Cr$_3$NiO$_6$ (R3) by r²SCAN+U -> shear elastic modulus 97.9 GPa, tensile modulus 257 GPa, lateral contraction ratio ν 0.31, crystallographic density D$_x$ 5.36 g/cm3, B 227 GPa, universal anisotropy index (5G_V/G$_R$ + K$_V$/K$_R$ − 6) 0.28